DFT results

When a surface Hf atom (bonded to 6 O, and to O of the adsorbate; 1.9 Å below the adsorbate-free surface's top heavy atom; one of 2 alike) beside intact adsorbed 2,2,6,6-tetramethyl-3,5-heptanedione (enol) on hydroxylated monoclinic HfO2(-111), with 2.3 terminal OH and 2.3 bridging OH per nm² (coverage 0.57 per nm²) is calculated with r²SCAN+rVV10 (remark: at best metastable, as a reacted form is lower), the shortest bond length Hf-O is 1.99 Å, the longest bond length Hf-O is 2.25 Å and the bond length Hf-O (to the adsorbate) is 2.63 Å.